First-principles data

r2SCAN meta-GGA run on thortveitite-type Sc2Ge2O7 (C2/m), (110) surface finished: ionization energy = 7.68 eV
r2SCAN+rVV10 run on Mg₂SnSiN₄ (1 0 2) surface (I4̄2m) finished: ionization energy = 5.12 eV
r2SCAN meta-GGA run on barium metavanadate (0 0 1) surface (C222) finished: ionization energy = 5.56 eV
r2SCAN+rVV10 run on Cs₂TlAgF₆ (1 1 0) surface (Fm3̄m) finished: ionization energy = 6.03 eV
r2SCAN meta-GGA run on K₂LiInF₆ (1 0 0) surface (Fm3̄m) finished: ionization energy = 7.38 eV
r2SCAN meta-GGA run on Cd₂Ge₂As₃P (1 0 1) surface (C2) finished: ionization energy = 5.15 eV
r2SCAN+rVV10 run on ScAlSe₃ (0 1 0) surface (Ama2) finished: ionization energy = 6.38 eV
r2SCAN meta-GGA run on spinel MgV₂O₄ (1 0 0) surface (Fd3̄m) finished: ionization energy = 3.49 eV
r2SCAN meta-GGA run on BaCoF₄ (0 1 0) surface (Cmc2₁) finished: ionization energy = 5.15 eV
r2SCAN meta-GGA run on polonium(IV) oxide (3 1 1) surface (Fm3̄m) finished: ionization energy = 5.56 eV
r2SCAN meta-GGA run on Ca₃AlN₃ (1 0 0) surface (P2₁/c) finished: ionization energy = 2.21 eV
r2SCAN meta-GGA run on bismuth sesquioxide (011̄1) surface (P3̄m1) finished: ionization energy = 4.81 eV